DFT results

Al0.75Ga0.25N/In0.0625Al0.1875Ga0.75N heterojunction, coherently strained to (0001)-oriented GaN by HSE06 + SOC -> conduction band offset ΔEc (positive if lower in Al0.75Ga0.25N) -0.878 eV, theoretical Eg(Al0.75Ga0.25N) 4.544 eV, theoretical Eg(In0.0625Al0.1875Ga0.75N) 3.314 eV
In0.5625Ga0.4375As0.0625P0.9375/GaAs heterojunction, coherently strained to (001)-oriented GaAs by HSE06 + SOC -> conduction band offset ΔEc (positive if lower in In0.5625Ga0.4375As0.0625P0.9375) -0.070 eV, valence band offset ΔEv (positive if lower in GaAs) -0.392 eV, theoretical Eg(In0.5625Ga0.4375As0.0625P0.9375) 1.766 eV, theoretical Eg(GaAs) 1.304 eV
K0.5Na0.5Ta0.75Nb0.25O3/LaAl0.75Sc0.25O3 heterojunction, coherently strained to (001)-oriented K0.5Na0.5Ta0.75Nb0.25O3 by a dielectric-dependent hybrid + SOC (remark: this method failed a lab check: barrier for electrons) -> conduction band offset ΔEc (positive if lower in K0.5Na0.5Ta0.75Nb0.25O3) 2.534 eV
In0.5625Al0.4375As0.5625P0.4375/InP heterojunction, coherently strained to (001)-oriented InP by HSE06 + SOC -> conduction band offset ΔEc (positive if lower in In0.5625Al0.4375As0.5625P0.4375) -0.321 eV, valence band offset ΔEv (positive if lower in InP) 0.091 eV, theoretical Eg(In0.5625Al0.4375As0.5625P0.4375) 1.614 eV, theoretical Eg(InP) 1.384 eV
AlAs0.8125Sb0.1875/In0.5Al0.5P heterojunction, coherently strained to (001)-oriented GaAs by HSE06 + SOC -> conduction band offset ΔEc (positive if lower in AlAs0.8125Sb0.1875) 0.033 eV, valence band offset ΔEv (positive if lower in In0.5Al0.5P) 0.631 eV, theoretical Eg(AlAs0.8125Sb0.1875) 1.535 eV, theoretical Eg(In0.5Al0.5P) 2.199 eV
Hg0.5Cd0.5S/Cd0.5Mg0.5S heterojunction, coherently strained to (001)-oriented Zn0.375Mg0.625Se by HSE06 + SOC -> conduction band offset ΔEc (positive if lower in Hg0.5Cd0.5S) 1.206 eV, valence band offset ΔEv (positive if lower in Cd0.5Mg0.5S) 0.736 eV, theoretical Eg(Hg0.5Cd0.5S) 1.141 eV, theoretical Eg(Cd0.5Mg0.5S) 3.083 eV
In0.4375Al0.5625As/GaAs0.375Sb0.625 on InP(001) by HSE06 + SOC -> conduction band offset ΔEc (positive if lower in In0.4375Al0.5625As) -0.056 eV, valence band offset ΔEv (positive if lower in GaAs0.375Sb0.625) -0.824 eV, theoretical Eg(In0.4375Al0.5625As) 1.528 eV, theoretical Eg(GaAs0.375Sb0.625) 0.648 eV
Hg0.625Cd0.375Se/CdSe heterojunction, coherently strained to (001)-oriented CdSe by HSE06 + SOC -> conduction band offset ΔEc (positive if lower in Hg0.625Cd0.375Se) 0.739 eV, valence band offset ΔEv (positive if lower in CdSe) 0.354 eV, theoretical Eg(Hg0.625Cd0.375Se) 0.294 eV, theoretical Eg(CdSe) 1.387 eV
Zn0.1875Mg0.8125Se/ZnTe heterojunction, coherently strained to (001)-oriented InP by HSE06 + SOC -> conduction band offset ΔEc (positive if lower in Zn0.1875Mg0.8125Se) 0.581 eV, valence band offset ΔEv (positive if lower in ZnTe) -1.780 eV, theoretical Eg(Zn0.1875Mg0.8125Se) 3.220 eV, theoretical Eg(ZnTe) 2.021 eV
In0.5625Ga0.4375Sb/In0.9375Al0.0625Sb heterojunction, coherently strained to (001)-oriented InAs0.0625Sb0.9375 by HSE06 + SOC (remark: a layer has next to no gap) -> conduction band offset ΔEc (positive if lower in In0.5625Ga0.4375Sb) 0.167 eV, valence band offset ΔEv (positive if lower in In0.9375Al0.0625Sb) 0.127 eV, theoretical Eg(In0.5625Ga0.4375Sb) -0.100 eV, theoretical Eg(In0.9375Al0.0625Sb) 0.195 eV
In0.1875Ga0.8125As0.4375P0.5625/Al0.1875Ga0.8125As heterojunction, coherently strained to (110)-oriented GaAs by HSE06 + SOC -> conduction band offset ΔEc (positive if lower in In0.1875Ga0.8125As0.4375P0.5625) 0.054 eV, valence band offset ΔEv (positive if lower in Al0.1875Ga0.8125As) -0.125 eV, theoretical Eg(In0.1875Ga0.8125As0.4375P0.5625) 1.606 eV, theoretical Eg(Al0.1875Ga0.8125As) 1.534 eV
In0.5Ga0.5P/Al0.4375Ga0.5625As heterojunction, coherently strained to (001)-oriented In0.8125Al0.1875P by HSE06 + SOC -> conduction band offset ΔEc (positive if lower in In0.5Ga0.5P) 0.138 eV, valence band offset ΔEv (positive if lower in Al0.4375Ga0.5625As) -0.190 eV, theoretical Eg(In0.5Ga0.5P) 1.588 eV, theoretical Eg(Al0.4375Ga0.5625As) 1.536 eV
β-Ga2O3/β-Al0.25In0.5Ga1.25O3 heterojunction, coherently strained to (010)-oriented β-Ga2O3 by a dielectric-dependent hybrid + SOC -> conduction band offset ΔEc (positive if lower in β-Ga2O3) -0.306 eV, theoretical Eg(β-Ga2O3) 5.041 eV, theoretical Eg(β-Al0.25In0.5Ga1.25O3) 4.582 eV
Al0.6875Ga0.3125N/AlN heterojunction, coherently strained to (0001)-oriented Al0.75Ga0.25N by HSE06 + SOC -> conduction band offset ΔEc (positive if lower in Al0.6875Ga0.3125N) 0.555 eV, theoretical Eg(Al0.6875Ga0.3125N) 4.759 eV, theoretical Eg(AlN) 5.496 eV
In0.75Al0.25As/In0.6875Al0.3125As0.125P0.875 heterojunction, coherently strained to (001)-oriented InP by HSE06 + SOC -> conduction band offset ΔEc (positive if lower in In0.75Al0.25As) 0.479 eV, valence band offset ΔEv (positive if lower in In0.6875Al0.3125As0.125P0.875) 0.375 eV, theoretical Eg(In0.75Al0.25As) 0.878 eV, theoretical Eg(In0.6875Al0.3125As0.125P0.875) 1.732 eV
InAs/In0.6875Al0.125Ga0.1875As heterojunction, coherently strained to (001)-oriented InAs by HSE06 + SOC -> conduction band offset ΔEc (positive if lower in InAs) 0.174 eV, valence band offset ΔEv (positive if lower in In0.6875Al0.125Ga0.1875As) -0.027 eV, theoretical Eg(InAs) 0.300 eV, theoretical Eg(In0.6875Al0.125Ga0.1875As) 0.446 eV